Simulation summary

We ran PBEsol ΔSCF on r2SCAN+rVV10 geometries on a surface Ti atom (bonded to 5 O, and to O of the adsorbate; 0.8 Å below the adsorbate-free surface's top heavy atom) beside intact adsorbed CoCp(CO)2 on clean anatase TiO$_{2}$(101) surface (adsorption density 0.86 nm⁻²) (remark: its lab check passed, but had no case like this; less sure, as electrons probably drifted into a level that the hole pulls down; less sure for a transition metal in a compound) and found that its Ti 2p3/2 core-level shift with respect to the substrate line is -0.03 eV.